Si(110) with a single hydrogen atom chemisorbed on each first-layer silicon atom, etch step (*Si)(*SiH)SiBr2 + Br2(g) → (*SiH)SiBr3 + *SiBr (Br2 breaking the Si-Si back bond; once the site has reacted with 1 HBr), 1.25 nm² slab model by r2SCAN+rVV10 (remark: its k-points omit Γ, so the gap may be too wide) → highest occupied level of the slab (before the step, relative to vacuum) -5.57 eV, lowest unoccupied level of the slab (before the step, relative to vacuum) -3.58 eV
polar orthorhombic ZrO2 (space group Pca2_1) with 3.12% of the cations replaced by Si and 3.12% by Ti, fully relaxed at zero stress, one Zr30SiTiO64 special quasirandom structure, uniform switching path that exchanges the polar and spacer layers by DFT-r2SCAN (remark: the same calculation in r2SCAN+rVV10 missed its lab check; the polar phase is strongly distorted; real films switch at far lower fields) → intrinsic coercive field from the path's steepest slope (forward) 2.5 MV/cm, intrinsic coercive field from the path's steepest slope (backward) 2.7 MV/cm
amorphous In-Ga-Zn-O (In:Ga:Zn = 10:1:1), In atom (with a share of the trapped electrons; neighbours O at 2.16, 2.22, 2.26 and 2.28 Å; nearest metal In at 2.87 Å; 1.91 Å from the defect) at an O vacancy with one H 2.3 Å away (charge -1; as H on metal; the missing O was bonded to 3 In; the metals nearest to the vacant site are In at 1.5 Å, In at 1.9 Å, In at 2.3 Å, In at 3.1 Å and In at 3.5 Å) by r2SCAN ΔSCF (remark: not checked against measurements; a learned potential made the glass; it may ionize in a larger cell; metals trap two of the electrons, and in HSE06 such forms are almost never as stable as charge +1; without the cell's charged background, about 0.2 eV higher per unit of positive charge) → core-level In 3d binding-energy shift (relative to its element's mean in the defect-free film) -0.14 eV
N on O's site with added H near the interface of amorphous Al2O3 on amorphous InGaZnO4, 2.7 Å into the amorphous Al2O3 from interface 1 by HISS (remark: one site in one model; the passivant doesn't stay bonded at the defect; includes a wider rearrangement of the stack; an unsure charge correction; its depth differs with its charge; the same calculation in HSE06 missed its lab check) → transition level above valence band of amorphous InGaZnO4 (+6/+5) 1.49 eV, transition level above valence band of amorphous InGaZnO4 (+5/0) 2.39 eV
cluster of 4 Bi atoms on Pt(111), unreacted with the surface by RPBE (remark: the same calculation in r2SCAN+rVV10 missed its lab check) → energy of the heaped or upright form less the flat-lying form 2.49 eV
Mo(110) (clean surface), N atom (bonded to 2 H and C, and to Mo of the surface; donating an H bond to O) of intact adsorbed (3-aminopropyl)triethoxysilane, surface coverage 0.65 nm⁻² by r2SCAN ΔSCF on r2SCAN+rVV10 geometries (remark: its lab check passed, but had no case like this) → core-level N 1s binding energy (from the Fermi level, calibrated to one measured line) 400.15 eV
an O vacancy with added H near the interface of SiO2 on relaxed Si0.25Ge0.75(001), 0.0 Å into the amorphous SiO2 from interface 1 by DFT-HSE06 (remark: one site in one model; not checked against measurements) → passivation reaction energy (negative if exothermic) exchanging atoms with H2 molecules (Fermi level at mid-gap of Si0.25Ge0.75) 0.93 eV
subsurface interstitial N under the Si-terminated tetragonal WSi2(112) surface, the most weakly bound atom of an adsorbed layer of 4.8 N atoms/nm² (4 per cell), with the others left on the surface, most stable site up to 2.15 Å deep by rev-vdW-DF2 (remark: this method missed its lab check on pure metals) → energy relative to N on the surface 1.67 eV
bare anatase TiO2(001), recoil ejection of O from the surface, T = 0 K, cell area A = 1.28 nm², outward recoil ⊥ surface, O bound to 3 substrate Ti atoms, height −0.92 Å relative to the topmost atom by PBEsol on r2SCAN geometries (remark: not checked against measurements) → frozen-atom removal energy (to take neutral O far away with every atom frozen) 8.89 eV
aqueous [Ti(C2H3O2)(H2O)5]²⁺ ion, pentagonal bipyramidal, doublet, ligand bound by 2 carboxyl O; ligand, in any protonation state: acetate by ωB97M-V/SMD//B3LYP-D4 with no outer waters → HOMO energy -9.262 eV, LUMO energy (may be a diffuse state) 0.294 eV, continuum solvation energy -913.5 kJ/mol, dipole moment (about the center of mass) 12.47 D
an extra Mg atom in borosilicate glass with four B to 15 Si, charge 0, mean over cells' lowest sites by DD-PBE0 on r2SCAN geometries (remark: not checked against measurements; the glass is a bond-switching model) → solution energy (against a free Mg atom) -0.31 eV
SiH3SiHSiH3 on Si-terminated NbSi2(10-12) with a preadsorbed N(CH3)2 density of 3.9 × 10¹⁴ cm⁻², lateral cell area: 1.53 nm² by r2SCAN+rVV10//rev-vdW-DF2 (remark: the same calculation in rev-vdW-DF2 missed its lab check on clean surfaces; the surface itself rearranges; the layer rearranges into a higher form than its reference, and a lower one may exist; an adsorbed state may be short-lived) → formation energy (against SiH4(g) and H2(g)) -1.14 eV, change in adsorption energy from the clean surface (positive if weaker) 0.57 eV
Mg diffusion in the Rh bulk by RPBE (remark: the same calculation in r2SCAN missed its lab check) → energy of the substitutional Mg above the most stable state of Mg there 0.00 eV, energy of the pair of substitutional Mg and a vacancy on Rh sites above the most stable state of Mg there 1.64 eV
inward diffusion of Cl at the Ti(0001) surface, 1.9 Cl atoms/nm², from its most stable site up to 2.15 Å deep to that 2.15 to 4.3 Å deep by BEEF-vdW on rescaled rev-vdW-DF2 geometries (remark: not checked against measurements; magnetic, but relaxed without spin; a whole plane shifted sideways, so it may depend on the slab's size; not the effective barrier, as the route passes a lower minimum that would trap the atom) → energy of the saddle point relative to the starting site (without zero-point energy) 1.27 eV
TaAl3 in I4/mmm, D022 structure, in biaxial tension in (100), equal strains in the plane, free along its normal by DFT-r2SCAN → volume change (at 0.8% biaxial strain) 1.1 %, volume change (at 2% biaxial strain) 2.8 %, volume change (at 4% biaxial strain) 5.5 %, volume change (at 6% biaxial strain) 8.1 %, volume change (at 8% biaxial strain) 10.3 %
PtAl2 in Fm-3m, C1 (fluorite) structure, balanced biaxial tensile strain in (111), out-of-plane lattice spacing relaxed by DFT-r2SCAN → mean in-plane true stress (at 0.8% biaxial strain) 1.62 GPa, mean in-plane true stress (at 2% biaxial strain) 3.96 GPa, mean in-plane true stress (at 4% biaxial strain) 8.01 GPa, mean in-plane true stress (at 6% biaxial strain) 11.7 GPa
4H-SiC, Mg-for-Si substitution next to a B-for-Si substitution, 4H polytype, charge +1, spin 1, on the quasi-cubic site of Si and the quasi-cubic site of Si, about C1 symmetry, nucleus: B with 4 C at 1.62 to 1.82 Å, part of the defect, 3.62 Å from the atom with the most spin by r2SCAN on HSE06 geometries (remark: in a test radical the isotropic part was over 25% off the all-electron value) → isotropic ¹¹B hyperfine coupling a -0.63 MHz, axial ¹¹B hyperfine coupling b (A∥ = a + 2b) 0.10 MHz
vacuum-separated Hf0.5Zr0.5O2 (001) slab containing 8 cation planes and constructed from the non-centrosymmetric orthorhombic structure (space group Pca2_1), clean slab, polar axis along c, alternating Hf/Zr layers, in-plane lattice constants optimized, areas and face polarity labels taken from the as-cut slab by LDA on r2SCAN+rVV10 geometries (remark: not checked against measurements; the film left that phase as it relaxed, and what it became depends on the search) → excess energy per surface area (mean of both faces, relative to the crystal) 1.565 J/m², energy relative to the bulk monoclinic (P21/c) phase 366.7 meV per cation
AlN in F-43m, Sc on Al's site at the intrinsic stacking fault on (111), charge 0, relative to its site in the bulk by HSE06 on r2SCAN geometries (VASP) (remark: not checked against measurements) → site energy (0.3 Å from the fault's middle towards the cation face, in hexagonal stacking) -0.056 eV, site energy (2.2 Å from the fault's middle towards the anion face, in hexagonal stacking) 0.018 eV, site energy (2.8 Å from the fault's middle towards the cation face, in cubic stacking) -0.092 eV
CH2OH adsorbed on Ir(111) precovered with 2.5 Me-amd per nm², 1.61 nm² cell, Me-amd: N,N'-dimethylacetamidinate by r2SCAN+rVV10//rev-vdW-DF2 (remark: the same calculation in rev-vdW-DF2 missed its lab check on clean surfaces) → formation energy (against CH4(g), H2O(g) and H2(g)) 0.88 eV
monoclinic ZrO2, Mn-for-Zr substitution, charge +2, spin 1/2, about C1 symmetry, nucleus: O with 1 Mn at 2.00 Å and 2 Zr at 2.33 to 2.50 Å, 2.0 Å from the atom with the most spin by r2SCAN on HSE06 geometries (remark: the ground state is unsure; may be spin-contaminated) → quadrupole coupling eQVzz/h of ¹⁷O -11.9 MHz, net spin on the atom (in its Voronoi cell) -0.865 electrons
SiHI3* → SiI3* + H* elementary reaction on Si-terminated ZrSi2 ((021) facet, axes c < a < b) by optB88-vdW//rev-vdW-DF2 (remark: not checked against measurements) → reaction energy (each species adsorbed separately) -1.25 eV
a-Ga-Zn-O (cation ratio Ga:Zn = 1:1), O atom (bonded to 2 Ga and 1 Zn; 2.94 Å from the defect) at an O vacancy (charge +2; the missing O was bonded to 2 Ga and 1 Zn; nearest metals Zn at 2.5 Å, Ga at 2.9 Å, Ga at 2.9 Å, Zn at 2.9 Å and Ga at 3.1 Å) by LAK on r2SCAN geometries (remark: such values missed their lab check; a learned potential made the glass; includes a lasting rearrangement of the glass) → quadrupole coupling C_Q of ¹⁷O 6.06 MHz
hydroxylated α-Al2O3(0001), with 15.3 bridging OH per nm², band of the symmetric Mo-F stretch of F bonded to Mo (mixed with the Al-O stretch of OH bonded to two Al; bend of OH bonded to two Al; one mode per cell) at the reacting site before the step O-H* + O-MoF5* → (O)2MoF4* + HF (earlier: MoF6 binds at O-H and loses F as HF), 1.4 nm² cell by DFT-PBEsol → mean length of the stretching bonds 1.859 Å
a 4-atom Mg cluster on monolayer 1T-HfS2, lowest form found, unreacted with the surface by rev-vdW-DF2 (remark: the same calculation in r2SCAN+rVV10 missed its lab check) → binding energy per atom against isolated adatoms (positive if bound) -0.18 eV, energy to detach one atom as an isolated adatom -0.30 eV, energy per atom relative to the bulk metal 0.21 eV, binding energy per atom against free atoms (positive if bound) 1.16 eV, energy to split into adsorbed clusters of 2 and 2 atoms -0.08 eV
NH2-terminated α-cristobalite SiO2(101) at 4.9 NH2 nm⁻², etch step (*O)3SiF + HF(g) → (*O)2SiF2 + *OH (HF breaking the Si-O back bond), 1.63 nm² slab model by r2SCAN+rVV10 (remark: the surface is metastable, as it has a lower form) → zero-point correction to the activation barrier (from the adsorbed state) -0.07 eV, zero-point correction to the transition-state energy (relative to the separated reactants) 0.01 eV, zero-point correction to the adsorption energy before reaction 0.08 eV, zero-point correction to the reaction energy (from the separated reactants to the product) 0.10 eV
β-Si3N4(0001) with 6.0 NH2 and 6.0 NH per nm², band of the wag of NH2 bonded to Hf and Si (the 3rd highest in wavenumber of 3 such; one mode per cell) at the reacting site after the step N-H* + HfCl4 → N-HfCl3* + HCl, 1.5 nm² cell by rev-vdW-DF2 (remark: such values missed their lab check in r2SCAN+rVV10; the product may have lower forms; less sure, as it couples to atoms that were held) → harmonic wavenumber 723 cm-1
gas-phase ligand exchange Ti(N(CH3)2)3Cp + SiH2Cl2 → Ti(N(CH3)2)2CpCl + SiH2ClN(CH3)2 by PBE0-D3(BJ)//ωB97X-D3(BJ) (remark: not checked against measurements) → reaction enthalpy at 298 K -85.9 kJ/mol
wurtzite BeO in P6_3mc, H interstitial defect, net spin moment: 0 μB for charge +1, 1 μB for charge 0, metastable defect configuration for charge 0 by DFT-r2SCAN (remark: one charge is never the lowest (negative U); such barriers missed their lab check, and real ones can be far lower) → classical capture barrier from the configuration-coordinate curves (hole capture at charge 0) 0.86 eV
aqueous reaction of H3PO4 with GeF3-NHGe(OH)3 (a model cluster for the oxidised surface of germanium nitride) that breaks the Ge–N bond, extra explicit waters: 3, etchant: 1 M, mechanism: associative by ωB97M-V/SMD//B3LYP-D4 (remark: this method missed its lab check) → electronic energy of the fourth transition state relative to the separated reactants (H transfer) -154.8 kJ/mol, electronic energy of the fourth intermediate relative to the separated reactants (adduct) -160.7 kJ/mol, electronic energy of the fifth transition state relative to the separated reactants (Ge-N breaks) -95.9 kJ/mol, electronic energy of the product complex relative to the separated reactants -137.1 kJ/mol
CH3CH2OH* → CH3CH2O* + H* on Ru(0001) already carrying 5.9 × 10¹⁴ Cl adatoms/cm², lateral cell area: 1.02 nm² by optB88-vdW//rev-vdW-DF2 (remark: the same calculation in rev-vdW-DF2 missed its lab check on clean surfaces' barriers) → activation barrier from the adsorbed reactant 1.02 eV, reverse activation barrier from the separately adsorbed products 0.94 eV, energy of the transition state less that on the clean surface, both relative to the gas 0.01 eV
fluorinated rutile GeO2(110), with 5.6 terminal F and 5.6 bridging F per nm², etch step *GeF + HCl(g) → *GeF-Cl + H (on 1 O) (HCl splitting its H-Cl bond), 1.07 nm² cell by HSE06-D3(BJ)//r2SCAN+rVV10 (remark: not checked against measurements; other bonds change too; sensitive to the slab's thickness) → activation barrier (from the adsorbed state) 2.82 eV, transition-state energy (relative to the separated reactants) 2.56 eV, reverse barrier 1.04 eV